compound & symmetry & case & experimental value & method & calculated band-gap energy [eV] \\
\hline
In2HgS4 thiospinel & - & - & band gap = 2.0 eV (spinel) & r2SCAN0 & 2.47 \\
Hg3Cs2S4 & Ibam, #72 & - & band gap = 2.81 eV (direct) & revPBE+D3 & 1.92 \\
Nb6K4O17 & Pna21, #33 & - & band gap = 3.4 eV (layered structure) & r2SCAN0 & 5.52 \\
InNaSe2 & R-3m, #166 & at the r2SCAN geometry & - & HSE06 with spin-orbit coupling & 1.78 \\